Computed values

Task: estimate the r2SCAN meta-GGA result for rhombohedral Ga₄AlP₂Bi₃ in R3m.
Answer: density of states within about 0.2 eV of the Fermi level 0.070 states/eV per atom

Q: What does MS2 give for Ta4GaSiN2 in P-6m2?
A: The density of states within about 0.2 eV of the Fermi level is 0.378 states/eV per atom.

Q: What does DFT-LDA give for cubic Ti₂WNi in Fm3̄m (+1.5% axial strain in the [001] direction)?
A: The density of states within about 0.2 eV of the Fermi level is 0.487 states/eV per atom, the mean Fermi velocity is 3.166 10⁵ m/s, the energy relative to the unstrained cell is 2.150 meV/atom and the uniaxial stress, positive in tension is 3.343 GPa.

Q: What does r2SCAN meta-GGA give for hexagonal TiVC₂ in P6̄m2?
A: The density of states within about 0.2 eV of the Fermi level is 0.342 states/eV per atom and the mean Fermi velocity is 4.518 10⁵ m/s.

Q: What does r2SCAN meta-GGA give for Ba2Sr2Ag in P4/mmm?
A: The density of states within about 0.2 eV of the Fermi level is 0.953 states/eV per atom, the Drude plasma energy (mean over directions) is 2.452 eV, the Drude plasma energy (in the basal plane) is 2.439 eV, the Drude plasma energy (along c) is 2.479 eV, the resistivity times mean free path, ρλ (mean over directions) is 32.02 10⁻¹⁶ Ω m² and the resistivity times mean free path, ρλ (in the basal plane) is 33.88 10⁻¹⁶ Ω m².

Task: estimate the WC result for trigonal ZnNbF₆ in P312 (20 GPa).
Answer: density of states within about 0.2 eV of the Fermi level 1.093 states/eV per atom

Task: estimate the r2SCAN meta-GGA result for rhombohedral CaVSb₂ in R3m.
Answer: density of states within about 0.2 eV of the Fermi level 0.720 states/eV per atom, mean Fermi velocity 3.243 10⁵ m/s, spin polarisation near the Fermi level 48.82 % and largest spin moment on one atom 2.165 μB

Task: estimate the r2SCAN+SOC result for trigonal Hf₂MoSiC₄ in P3m1.
Answer: density of states within about 0.2 eV of the Fermi level 0.273 states/eV per atom